Calculated properties

vdW-DF-cx gives Br incorporated on the S sublattice in molybdenite (MoS2) in P63/mmc (doped at 1 in 16, biaxially strained by +0.75% in the (0001) plane) a calculated widest band gap in the vicinity of the Fermi level of 0.428 eV and a calculated E_LUMO − E_HOMO of 0.000 eV. HSE06@PBE gives a neutral Te vacancy in trigonal ordered InTe0.25Se0.5S0.25 in P3m1 (supercell of 32 atoms) a calculated widest band gap in the vicinity of the Fermi level of 0.725 eV and a calculated E_LUMO − E_HOMO of 0.725 eV. r2SCAN0 predicts that β-N4Si3 has a calculated widest band gap in the vicinity of the Fermi level of 6.992 eV and a calculated E_LUMO − E_HOMO of 6.992 eV. In the lab, N4Si3 (amorphous) shows a band gap of 5.0 eV (stoichiometric). HSEsol predicts that rhombohedral Ge2N4Si in R3m has a calculated widest band gap in the vicinity of the Fermi level of 3.039 eV and a calculated E_LUMO − E_HOMO of 3.039 eV. LDA gives a neutral H interstitial in tetragonal Ga2InP3 in I-4m2 (supercell of 30 atoms) (remark: doubtful: the moment doesn't fit the electron count, so bands are partly filled on this k-mesh) a calculated widest band gap in the vicinity of the Fermi level of 0.935 eV and a calculated E_LUMO − E_HOMO of 0.000 eV. LDA gives a neutral Ge-on-Sn antisite in Sn2SiGeO8 in Immm (24-atom cell) a calculated widest band gap in the vicinity of the Fermi level of 1.458 eV and a calculated E_LUMO − E_HOMO of 1.458 eV. PBE gives Zn incorporated on the Al sublattice in trigonal AlSb in P3m1 (1 out of 18) a calculated widest band gap in the vicinity of the Fermi level of 0.995 eV and a calculated E_LUMO − E_HOMO of 0.000 eV. As measured, undoped AlSb (zincblende, F-43m) has a band gap of 1.62 eV. AM05 gives N incorporated on the S sublattice (next to 1 Hg and 3 Mg) in rhombohedral ordered Mg0.5Hg0.5S in R3m (12.5% nitrogen-substituted, +1.5% equibiaxial strain in (0001) ∥ cubic {111}) a calculated widest band gap in the vicinity of the Fermi level of 0.851 eV and a calculated E_LUMO − E_HOMO of 0.000 eV.